Calculated properties

- Na4Li2Co3O6 [C2/c]: PBE+U volume per atom 12.6 Å³/atom